Calculated properties

tetragonal ordered TiTa0.5Nb0.5NiGa5 (I4/mmm, no. 139); PBEsol; lowest zone-center optical phonon frequency (negative if imaginary) 31.08 cm-1
monoclinic RhCs4O4 (C2/m, no. 12); MACE-MPA-0 (machine-learned potential); lowest zone-center optical phonon frequency (negative if imaginary) 47.19 cm-1
CdHgZnTe3 (P3m1); PBEsol; lowest zone-center optical phonon frequency (negative if imaginary) 20.42 cm-1
BiSb5Te9 (P3m1); PET-OMAD-S+D3(BJ) (machine-learned potential); lowest zone-center optical phonon frequency (negative if imaginary) 23.08 cm-1
rhombohedral ordered Zr0.5Ti0.5PdSi (R3m, no. 160); PBEsol; lowest zone-center optical phonon frequency (negative if imaginary) 100.4 cm-1
monoclinic Co2Ni3 (C2/c, no. 15); MACE-MPA-0 (machine-learned potential); lowest zone-center optical phonon frequency (negative if imaginary) 137.4 cm-1
orthorhombic BiMn2Sb3 (Fmm2, no. 42); MACE-MPA-0 (machine-learned potential); lowest zone-center optical phonon frequency (negative if imaginary) 52.07 cm-1
cubic IrCa3O6 (Fm-3m, no. 225); MACE-MPA-0 (machine-learned potential); lowest zone-center optical phonon frequency (negative if imaginary) -224.0 cm-1